{"compound": "MgLaSn", "space_group": "No. 129", "system": "point defect Mg_Sn^×, 24-atom cell, from the pure elements", "method": "r2SCAN", "E_form [eV]": 2.14}
{"compound": "Ag8CuIn3", "space_group": "No. 156", "system": "point defect Ag_Cu^×, 48-atom cell, from the pure elements", "method": "LDA", "remark": "doubtful: it includes the strain energy of another functional's geometry", "E_form [eV]": -0.93}
{"compound": "HfSn4S6Se4", "space_group": "No. 156", "system": "point defect V_Se^× (site 3 of 4), 45-atom cell, from the pure elements", "method": "r2SCAN+D3(BJ)", "E_form [eV]": 1.61}
{"compound": "Ti4Nb3", "space_group": "No. 139", "system": "(1 1 0) surface plane, 6.9 Å film", "method": "HSE06", "remark": "doubtful: it includes the strain energy of another functional's geometry", "surface energy [J/m²]": 2.06}
{"compound": "Ti3Ni", "space_group": "No. 223", "system": "point defect Zn_Ni, 1 in 8", "method": "r2SCAN", "substitution energy E_sub [eV]": 0.13}
{"compound": "La3PdGe3", "space_group": "Imm2", "system": "neutral Ge vacancy (next to 2 Ge), 35-atom cell, from the pure elements", "method": "HSE06", "remark": "doubtful: it includes the strain energy of another functional's geometry", "E_form [eV]": 2.02}
{"compound": "Zr4RuN2", "space_group": "Cmcm", "system": "S substituting for N, 1 in 8", "method": "HSE06", "substitution energy E_sub [eV]": 0.78}
{"compound": "Mg2CuAl", "system": "(0001) film, about 13 Å thick (on the ordered crystal's own axes), with Cd for the outermost Mg", "method": "r2SCAN", "work function Φ [eV]": 3.59}
{"compound": "MnGeCl4", "space_group": "C2/m", "method": "HSE06", "magnetization M [μ_B/atom]": 0.83}
{"compound": "BaSrCo4P8", "space_group": "No. 123", "method": "SG4", "mean atomic volume [Å^3/atom]": 16.4}
{"compound": "MgCdZn4O6", "space_group": "No. 12", "system": "(1 0 0) surface plane, 19.5 Å film", "method": "HLE16", "IP [eV]": 6.71}
{"compound": "Ba2Au6Tl5In", "space_group": "No. 6", "method": "r2SCAN+D3(BJ)-ATM", "mean atomic volume [Å^3/atom]": 25.6}
{"compound": "Pb6S5", "space_group": "No. 12", "method": "PBEsol", "remark": "without LO-TO splitting", "highest optical phonon frequency at Γ [cm-1]": 229}
{"compound": "La5RuTe4", "space_group": "No. 87", "system": "(0 0 1) surface plane, 9.6 Å film", "method": "r2SCAN", "work function Φ [eV]": 3.24}
{"compound": "Ti2As", "space_group": "Pnma", "system": "(001) surface, 16.3 Å film", "method": "optB88-vdW", "remark": "doubtful: it includes the strain energy of another functional's geometry", "surface energy [J/m²]": 1.89}
{"compound": "CoPtNiAl", "space_group": "No. 160", "system": "(11-20) surface plane, 4.0 Å film", "method": "PBEsol+SOC", "mean density of states in a window of roughly ±0.2 eV centred on E_F [states/eV per atom]": 1.062, "largest atomic spin magnetic moment [μB]": 1.684, "maximum on-site orbital magnetic moment (absolute value) [μB]": 0.095}